DFT results

We ran r2SCAN on tetragonal Ga5AuLa in P4/mmm, tetragonal and found that its wavelength (dip in reflectance) is 730 nm and its reflectance (dip in reflectance) is 64 %.
When trigonal InMnCsCl6 in P312, trigonal is calculated with r²SCAN+U+rVV10 shifted to the HSE06 gap, the refractive index at long wavelengths is 1.67, the electronic permittivity is 2.80, the refractive index at 589 nm is 1.70, the birefringence at long wavelengths is 0.006, the birefringence at 589 nm is 0.008 and the Abbe number is 39.
When monoclinic cobalt pyrophosphate in C2/c, monoclinic is calculated with r²SCAN+U, the energy of formation is -2.12 eV/atom.
When orthorhombic CoICl in Pna2_1, orthorhombic is calculated with r²SCAN+U+rVV10, the energy of formation is -0.61 eV/atom.